First-principles data

lutetium gadolinium nickel boride (Lu₄GdNi₁₉B₆) in P6/mmm, #191
functional: PBE+U
formation energy: -0.49 eV/atom

tantalum niobium phosphide (Ta₃Nb₂P₅) in Cm, #8
functional: MACE-MPA-0 (machine-learned potential)
formation energy: -0.92 eV/atom

scandium oxide (Sc₂O₃) in R3̄c, #167
functional: r²SCAN+rVV10
formation energy: -3.89 eV/atom
experiment: Sc2O3 (C-type (bcc), Ia-3): formation enthalpy -1909 kJ/mol (298.15 K)

WHfSe₂Te₂ in P6̄m2, #187
functional: SCAN
remark: doubtful: it includes the strain energy of another functional's geometry
formation energy: -0.46 eV/atom

BaSnTi2O6 in Pmm2
functional: r2SCAN
remark: doubtful: it includes the strain energy of another functional's geometry
formation energy: -2.95 eV/atom

tin silicide (SnSi₅) in P3m1, #156
functional: PET-MAD-S 1.6 (machine-learned potential)
formation energy: 0.11 eV/atom

Nb₂CN in Amm2, #38
functional: PET-OMAD-S (machine-learned potential)
formation energy: -0.93 eV/atom

tantalum chromium boride (Ta₂CrB₂) in P4/mbm, #127
functional: PBE
formation energy: -0.71 eV/atom

yttrium indium nitride (YInN₂) in I4₁/amd, #141
functional: PBEsol
formation energy: -0.87 eV/atom

Pb4C3Ge in Pmm2
functional: PET-OMat-S (machine-learned potential)
remark: doubtful: it includes the strain energy of another functional's geometry
formation energy: 1.09 eV/atom

Mg₂Cd₄Se₃Te₃ in P3m1, #156
functional: r2SCAN
remark: doubtful: it includes the strain energy of another functional's geometry
formation energy: -0.83 eV/atom

aluminum indium gallium oxide (Al₂InGaO₆) in P6̄m2, #187
functional: RPBE
remark: doubtful: it includes the strain energy of another functional's geometry
formation energy: -1.80 eV/atom

lead aluminum zirconium oxide (PbAl₂ZrO₆) in R32, #155
functional: PW91
remark: doubtful: it includes the strain energy of another functional's geometry
formation energy: -2.61 eV/atom

intermetallic MnFeNi₂ in Pmmm, #47
functional: MACE-MPA-0 (machine-learned potential)
formation energy: -0.04 eV/atom

Ge₅SiN₈ in Pm, #6
functional: revPBE
formation energy: -0.03 eV/atom

InGa2BSb4 in P3m1
functional: MACE-MPA-0 (machine-learned potential)
formation energy: 0.12 eV/atom

B2 PbSe
functional: LDA
formation energy: -0.33 eV/atom
experiment: PbSe (Fm-3m): formation enthalpy -102.9 kJ/mol (298 K)

lutetium tantalum niobium oxide (Lu₂TaNbO₈) in C2, #5
functional: LAK
remark: doubtful: it includes the strain energy of another functional's geometry
formation energy: -3.52 eV/atom

ZnMgSeTe in P3m1, #156
functional: RPBE
formation energy: -0.74 eV/atom

indium aluminum gallium selenide (In₅Al₂GaSe₈) in C2, #5
functional: PET-OMat-S (machine-learned potential)
formation energy: -0.56 eV/atom

yttrium scandium indium nitride (YSc₃InN₅) in R3m, #160
functional: WC
remark: doubtful: it includes the strain energy of another functional's geometry
formation energy: -1.79 eV/atom

LiH2N in Pccn
functional: PBE+D3
remark: doubtful: it includes the strain energy of another functional's geometry
formation energy: -0.62 eV/atom
experiment: LiH2N (tetragonal, I-4): formation enthalpy -182 kJ/mol (298 K)

nickel silicide (NiSi) in P6₃/mmc, #194
functional: PET-OMat-S (machine-learned potential)
formation energy: -0.38 eV/atom
experiment: NiSi (Pnma): formation enthalpy -85.9 kJ/mol

Cu₅FBr₄ in I4/mmm, #139
functional: PBEsol
formation energy: -0.26 eV/atom

titanium vanadium nitride (Ti₄V₃N₇) in C2/m, #12
functional: PBEsol
formation energy: -1.66 eV/atom

In3GaP2As2 in Pmm2
functional: LAK
formation energy: -0.45 eV/atom

yttrium scandium gallium nitride (YScGa₂N₄) in P2/m, #10
functional: PET-OMat-S (machine-learned potential)
formation energy: -0.88 eV/atom

BScN₂ in P4̄m2, #115
functional: PET-OMAD-S (machine-learned potential)
formation energy: -0.86 eV/atom

indium gallium scandium nitride (In₄GaScN₆) in Cm, #8
functional: PET-MAD-S 1.6 (machine-learned potential)
formation energy: -0.49 eV/atom

yttrium scandium indium nitride (YSc₂InN₄) in Pmm2, #25
functional: AM05
remark: doubtful: it includes the strain energy of another functional's geometry
formation energy: -1.52 eV/atom

beta-Sn3N4 in P63/m
functional: r2SCAN
remark: doubtful: it includes the strain energy of another functional's geometry
formation energy: 0.21 eV/atom

Mn₃GeO₄ in Cm, #8
functional: rev-vdW-DF2
formation energy: -1.24 eV/atom